α-cristobalite SiO2(101) with 4.9 single silanols per nm², band of the rock of CH3 bonded to C (mixed with the C-C stretch of CH2 bonded to C and Si; skeletal bend at Si bonded to C, two Cl and O; the lower in wavenumber of 2 such; one mode per cell) at the reacting site after the step O-H* + Si(nPr)Cl3 → O-Si(nPr)Cl2* + HCl, 1.6 nm² cell by r²SCAN+rVV10 (remark: the product may have lower forms) -> relative weight of the specified vibration in the band 31 %
clean Si(111)-2×2 with adatoms, band of the wag of SiH2 bonded to C and Si (mixed with the rock of CH3 bonded to Si; Si-C stretch of CH3 bonded to Si; one mode per cell) at the reacting site after the step SiH3CH3(g) → SiH2CH3* + H* (at an adatom and the nearest rest atom (bare Si and bare Si)), in-plane cell area of 1.5 nm² by r²SCAN+rVV10 (remark: the product may have lower forms) -> relative weight of the specified vibration in the band 41 %